crystal, case, method, remark, NQCC C_Q for ¹⁷O [MHz]
amorphous ternary oxide containing gallium and zinc in a mole ratio of 1 to 2, "O atom (bonded to 4 Zn; 2.90 Å from the defect) at an O vacancy with one H 2.6 Å away (charge -1; as H on metal; the missing O was bonded to 4 Zn; the metals nearest to the vacant site are Zn at 1.5 Å, Zn at 1.6 Å, Zn at 1.8 Å, Zn at 2.1 Å and Zn at 3.5 Å)", HSE06 on r²SCAN geometries, "such values missed their lab check; a learned potential made the glass; metals trap two of the electrons, and in HSE06 such forms are almost never as stable as charge +1", 1.91